crystal  system  method  remark  result
Cu(111) (clean surface)  reaction [C3H3N2]* + Ru(tmm)(CO)3 → [C3H3N2]Ru(tmm)(CO)2* + CO (Ru(tmm)(CO)3 = tricarbonyl(trimethylenemethane)ruthenium) at a full inhibitor layer of imidazole (bound by imidazole → C3H3N2* + ½ H2; 6.1 per nm²), 1.48 nm² cell, gas at 10 Pa  transition-state theory on r²SCAN+rVV10  not checked against measurements; from a constrained structure, not a true saddle; with estimated vibrations  Arrhenius activation energy of the reaction from the adsorbed state (250 °C) 3.27 eV; log10 of the prefactor of the reaction from the adsorbed state in s⁻¹ (250 °C) 12.6; log10 of the rate constant of the reaction from the adsorbed state in s⁻¹ (250 °C) -18.9; log10 of the reaction probability per collision (250 °C) -33.2
α-cristobalite SiO2(101) with 4.9 OCH3 per nm²  reaction Ru(tmm)(CO)3 → Ru(tmm)(CO)2* + CO (Ru(tmm)(CO)3 = tricarbonyl(trimethylenemethane)ruthenium), 1.63 nm² cell, gas at 10 Pa  transition-state theory on optB88-vdW//r²SCAN+rVV10  r2SCAN+rVV10 missed its lab check on sticking probabilities  Arrhenius activation energy of the reaction from the adsorbed state (250 °C) 1.73 eV; log10 of the rate constant of the reaction from the adsorbed state in s⁻¹ (250 °C) -3.8; log10 of the reverse rate constant in s⁻¹ (250 °C) 9.2; log10 of the reaction probability per collision (250 °C) -15.4
W(110) (clean surface)  reaction MoO2(acac)2 → MoO(acac)2* + O* (MoO2(acac)2 = bis(acetylacetonato)dioxomolybdenum) at a full inhibitor layer of acetylacetone (enol) (bound by Hacac → C5H7O2* + ½ H2; 2.7 per nm²), 1.48 nm² cell, gas at 10 Pa  transition-state theory on optB88-vdW//r²SCAN+rVV10  not checked against measurements; from a constrained structure, not a true saddle; other bonds change too; the inhibitors move aside, over an unknown barrier; the top may be a constrained point on the way into the layer; with estimated vibrations  Arrhenius activation energy of the reaction from the adsorbed state (250 °C) 1.01 eV; log10 of the rate constant of the reaction from the adsorbed state in s⁻¹ (250 °C) 2.4; log10 of the reverse rate constant in s⁻¹ (250 °C) 3.1; log10 of the forward rate per site in s⁻¹, ignoring the reverse reaction (250 °C) -2.9
Ru(10$\bar{1}$0) (clean surface)  reaction MoF6 → MoF5* + F*, 0.92 nm² cell, gas at 10 Pa  transition-state theory on optB88-vdW//r²SCAN+rVV10  r2SCAN+rVV10 missed its lab check on sticking probabilities; its electronic state is in doubt; r2SCAN+rVV10's magnetism here may be an artefact  Arrhenius activation energy of the reaction from the adsorbed state (250 °C) 0.17 eV; log10 of the rate constant of the reaction from the adsorbed state in s⁻¹ (250 °C) 11.7; log10 of the reverse rate constant in s⁻¹ (250 °C) 6.1; log10 of the reaction probability per collision (250 °C) 0.0
amorphous Al$_2$O$_3$ film surface with an areal OH density of 7.2/nm²  reaction O-H* + AsH3 → O-AsH2* + H2 (with that O pulled off the surface in the product's settled form, so that the unit has no bond to the surface), 1.11 nm² cell, gas at 10 Pa  transition-state theory on rev-vdW-DF2//r²SCAN+rVV10  this method missed its lab check on sticking probabilities; a lower path may exist; one patch of a glass that a learned potential made; the slab has a lower form  Arrhenius activation energy of the reaction from the adsorbed state (250 °C) 1.66 eV; log10 of the rate constant of the reaction from the adsorbed state in s⁻¹ (250 °C) -4.9; log10 of the reaction probability per collision (250 °C) -17.7
amorphous HfO$_2$ film surface with an areal OH density of 6.7/nm²  reaction O-H* + HfCl4 → O-HfCl3* + HCl at a full inhibitor layer of 1,3-dimethylimidazol-2-ylidene (bound by IMe + H* → C5H9N2*; 0.8 per nm²), 1.19 nm² cell, gas at 10 Pa  transition-state theory on HSE06-D3(BJ)//r²SCAN+rVV10  not checked against measurements; from a constrained structure, not a true saddle; one patch of a glass that a learned potential made; the products lie above the transition state; with estimated vibrations  Arrhenius activation energy of the reaction from the adsorbed state (250 °C) 1.45 eV; log10 of the rate constant of the reaction from the adsorbed state in s⁻¹ (250 °C) -0.8; log10 of the reaction probability per collision (250 °C) 0.0
bare TiN(100) slab  reaction [C3H3N2]* + Ru(tmm)(CO)3 → [C3H3N2]Ru(tmm)(CO)2* + CO (Ru(tmm)(CO)3 = tricarbonyl(trimethylenemethane)ruthenium) at a full inhibitor layer of imidazole (bound by imidazole → C3H3N2* + ½ H2; 3.9 per nm²), less one molecule per cell,, 1.78 nm² cell, gas at 10 Pa  transition-state theory on r²SCAN+rVV10  not checked against measurements; an unconfirmed saddle; with estimated vibrations  Arrhenius activation energy of the reaction from the adsorbed state (250 °C) 1.37 eV; log10 of the prefactor of the reaction from the adsorbed state in s⁻¹ (250 °C) 13.1; log10 of the rate constant of the reaction from the adsorbed state in s⁻¹ (250 °C) -0.1; log10 of the reverse rate constant in s⁻¹ (250 °C) 7.7; log10 of the reaction probability per collision (250 °C) -6.9